interstitial Hf in amorphous W<sub>36</sub>Si<sub>14</sub>N<sub>50</sub>, starting positions at the largest voids, after relaxation, mean over sites | RPBE on r2SCAN geometries (remark: the same calculation in r2SCAN missed its lab check; a learned potential made the glass; single hops understate the barrier to diffusion) | single-hop diffusion barrier, easiest hop: 2.45 eV
amorphous ternary oxide containing indium and gallium in a mole ratio of 2 to 1, H atom (neighbours Ga at 1.77 Å (which has 4 O), Ga at 1.79 Å (4 O); nearest O at 2.60 and 2.70 Å) at an O vacancy holding one H (charge +1; as H on metal; the missing O was bonded to 1 In and 2 Ga; nearest metals Ga at 1.8 Å, Ga at 2.0 Å, In at 2.6 Å, In at 3.3 Å and In at 3.3 Å) | LAK on r2SCAN geometries (remark: such values missed their lab check, which had only other elements; a learned potential made the glass) | C_Q (e²qQ/h) of ²H: 0.070 MHz | EFG asymmetry parameter η: 0.09
wurtzite AlN, carbon-on-nitrogen substitution neighboring a hafnium-on-aluminum substitution, charge -1, spin 1/2, about Cs symmetry, nucleus: Al with 4 N at 1.85 to 1.90 Å, 5.32 Å from the atom with the most spin, mean of 2 alike | r2SCAN on HSE06 geometries (remark: the isotropic part lacks core polarization) | isotropic hyperfine parameter a for ²⁷Al: 26.0 MHz | axial part b of the aluminum-27 hyperfine interaction (A∥ = A<sub>iso</sub> + 2b): 1.07 MHz
Ga<sub>2</sub>O<sub>3</sub> (amorphous), O atom (bonded to 3 Ga; 2.92 Å from the defect) at an O vacancy holding one H (charge -1; as H on metal; the missing O was bonded to 3 Ga; nearest metals Ga at 1.6 Å, Ga at 1.9 Å, Ga at 2.1 Å, Ga at 3.2 Å and Ga at 3.4 Å) | r2SCAN meta-GGA (remark: not checked against measurements; a learned potential made the glass; metals trap two of the electrons; without the cell's charged background, about 0.2 eV higher per unit of positive charge; with the core hole its sign may differ) | ΔE<sub>B</sub>(O 1s, initial state) with respect to the pristine-film O average: -0.04 eV | initial-state contribution to the O 1s binding energy shift, referenced to the same atom with no defect present: -0.15 eV
bare anatase TiO2(101), surface Ti atom (bonded to 5 O, and to O of the adsorbate; 0.9 Å below the adsorbate-free surface's top heavy atom; one of 2 alike) beside intact adsorbed acetylacetone (enol), coverage 0.86 per nm² | PBEsol ΔSCF on r2SCAN+rVV10 geometries (remark: less sure, as electrons probably drifted into a level that the hole pulls down; less sure for a transition metal in a compound) | Ti 2p3/2 binding energy shift relative to the substrate peak: -0.13 eV
CuAl<sub>2</sub> (I4/mcm), random substitution of copper by rhenium, Cu-site fraction 36%, overall site fraction 11.9/100, no phonons, direction-averaged | r2SCAN + Kubo-Greenwood on PBEsol geometries (remark: not fully relaxed) | ρ<sub>res</sub>: 105 micro-ohm cm | residual resistivity per unit defect concentration: 8.8 μΩ cm per % of sites
transition state in the aqueous oxidation of the Ge-Ge bond of Ge(GeH3)(SiH3)(OH)-GeH3 (a cluster model of SiGe) by H2O2, 3 further explicit waters, etchant at 1 mol/L, one-step oxidation; at this point: 2 Ge-O bonds form, Ge-Ge breaks and O-O breaks | B3LYP-D4/C-PCM | Ge–Ge(leaving group) distance: 2.543 angstrom | magnitude of the imaginary frequency ν‡: 494 cm⁻¹ | length of the partially formed Ge-O bond: 2.087 angstrom | ∠(forming bond, bond to LG): 66 degrees
one Ca atom on free-standing monolayer 1H-MoSe2 with a vacancy of one Mo and three of its Se neighbours (cut from the upper face) | r2SCAN+rVV10 (remark: this method missed its lab check; the saddle is unconfirmed) | energy of the transition state for crossing the sheet, with the free atom as zero: -3.44 eV | relative energy of the pass-through transition state (zero: Ca atom in its bulk): -1.20 eV | ΔE<sub>TS</sub> for passing through the sheet (ref. adatom on pristine sheet): -2.01 eV